Simulation summary

Formula; Symmetry; Case; Theory; Remark; Result
B3N2Sb; Imm2; constrained to the B3N2As lattice; DFT (PBE); -; "avg. NN distance rNN 1.659 Å; ⟨dNN⟩ (Sb site, 4-fold coordination) 2.113 Å"
GdCo9As2; I41/amd; -; PBE+U; -; E_form -0.15 eV atom⁻¹
ordered MgSe0.75Te0.25; P3m1; -; DFT (PBEsol); -; volume 27.8 A^3/atom
CoNiO2; R-3m; -; DFT (PBEsol); doubtful; "average DOS within approximately ±0.2 eV of the Fermi level 0.444 states/eV per atom; avg. Fermi velocity vF 2.290 10⁵ m/s"
HfY2GeO7; Cm; at 5 gigapascals; r2SCAN meta-GGA; -; "cell parameter a 25.58 Å; b lattice parameter 3.581 Å; lattice constant c 5.757 Å; mass per unit volume 6.836 g/cm3; avg. NN distance rNN 1.959 Å; shortest bond length from Ge to its first coordination sphere 1.720 Å"
MoWS2Se2; P-6m2; -0.5% (0001) biaxial strain; PBE+D3(BJ); -; "strain energy Es 0.828 meV per atom; avg. in-plane stress (+ = tension) -1.328 GPa"
Al2ScLaO6; R32; -; SevenNet-0+D3(BJ) (machine-learned potential); -; volume 10.3 A^3/atom
ScCl3; R-3; +3% (0001) biaxial strain; PBE+D3(BJ); -; lowest q = 0 optical phonon frequency ν_opt (minus sign if imaginary) 74.86 cm^-1
ordered Cd0.5Zn0.5Te; P3m1; +1% (0001) biaxial strain; PET-MAD-S 1.6 (machine-learned potential); -; volume 32.2 A^3/atom
Ni6Pt2GeSi7; Pm; -; r2SCAN meta-GGA; -; average DOS within approximately ±0.4 eV of the Fermi level 0.279 states/eV per atom
SnGeRhVTe6; -; sheet, +1.2% biaxial strain in its plane; DFT (PBE); -; "maximum site-projected spin moment 1.791 Bohr magnetons; strain energy Es 2.204 meV per atom; average in-plane stress (tensile positive) 0.773 N/m"
ordered Ta1.5Nb1.5Ge; R32; -0.75% uniaxial strain parallel to [0001]; DFT (PBEsol); -; volume 16.6 A^3/atom
ordered Hg0.5Zn0.5Se; P6_3mc; -; MACE-MPA-0+D3(BJ) (machine-learned potential); -; "C44 12.47 GPa; Poisson's ratio (Hill) 0.371; polycrystalline longitudinal sound velocity 3.287 km/s; speed of sound (shear waves, polycrystal) 1.488 km/s; θD from the mean sound velocity 168.7 K"
wolframite-type TaScO4; P2/c; -; r2SCAN+D3(BJ); -; structural energy difference relative to the P-4m2 form -134.8 meV per atom
PVO3; P4mm; at 5 gigapascals; DFT (PBE); -; volume 11.7 A^3/atom
ordered Zr0.5Ti0.5Te2; -; sheet, biaxially strained in plane by +1.5%; DFT-LDA; doubtful; average DOS within approximately ±0.2 eV of the Fermi level 0.325 states/eV per atom
FeMnBa2O6; P4/mmm; +1% (001) biaxial strain; PET-OMat-S (machine-learned potential); -; "strain energy Es 1.595 meV per atom; avg. in-plane stress (+ = tension) 1.895 GPa"
Zr2Co2PSb; R3m; -; PET-OMat-S (machine-learned potential); -; E_form -0.84 eV atom⁻¹
ordered CdSe0.5Te0.5; P3m1; +2.4% biaxial strain parallel to (0001), zero out-of-plane strain; PET-OMAD-S+D3(BJ) (machine-learned potential); -; "strain energy Es 11.31 meV per atom; avg. in-plane stress (+ = tension) 2.380 GPa"
ordered PbS0.5Se0.5; P4/mmm; -; WC; doubtful: it includes the strain energy of another functional's geometry; structural energy difference relative to the R-3m form 12.81 meV per atom
MoSi4C5; P3m1; +1.6% uniaxial strain along [11-20]; DFT (PBEsol); -; "average DOS within approximately ±0.2 eV of the Fermi level 0.162 states/eV per atom; strain energy Es 2.892 meV per atom; σ_uniaxial (tensile > 0) 5.867 GPa"
PtNiGe2; P21/c; -; DFT (PBE); -; calculated E_gap 0.00 eV
PbHgSe2; P3m1; -; mBJ; -; me* 0.22 mₑ
Al2Ru; I4/mmm; -; MACE-MPA-0 (machine-learned potential); -; volume 13.8 A^3/atom
Ca3PH3; Pm-3m; constrained to the Ca3PF3 lattice; DFT (PBEsol); -; "avg. NN distance rNN 2.614 Å; ⟨dNN⟩ (H site, 4-fold coordination) 2.614 Å"
PbSi3C4; P3m1; +0.75% uniaxial strain parallel to [11-20]; r2SCAN0; -; calculated E_gap 1.85 eV
Ge2As2Te5; P-3m1; +3% strain along the [11-20] axis, no transverse cell relaxation; GLLB-SC; -; harmonic mean of the directional hole effective masses 0.158 mₑ
Al2B3N4P; Cm; at 1.5 gigapascals; rev-vdW-DF2; -; volume 10.9 A^3/atom
Nb2TaHfN4; P2/m; -; DFT-LDA; -; "cell parameter a 5.359 Å; b lattice parameter 3.107 Å; lattice constant c 5.361 Å; mass per unit volume 11.87 g/cm3; avg. NN distance rNN 2.177 Å; ∠(a, c) of the conventional cell 109.6 degrees"
InAl3O6; R3; -; PBE+D3(BJ); doubtful: it includes the strain energy of another functional's geometry; E_form -2.63 eV atom⁻¹
SnTiS4; P3m1; -; MACE-MPA-0+D3(BJ) (machine-learned potential); -; K0 46 GPa
PtHfS4; P2/m; -3% uniaxial strain parallel to [001]; MACE-MPA-0+D3(BJ) (machine-learned potential); -; "strain energy Es 5.124 meV per atom; σ_uniaxial (tensile > 0) -2.742 GPa"